Computed values

Crystal; Space group; System; Method; Remark; Transition level ε(+2/+1) measured from the VBM [eV]
rhombohedral bismuth(III) telluride; R3̄m; Ta_Bi; G₀W₀@r2SCAN + r2SCAN+rVV10 relaxation energies; "spin-orbit coupling matters here, and is left out; less sure for a partly filled d or f shell; a charge may not be stable; not converged with the cell's size; not checked against measurements"; 0.70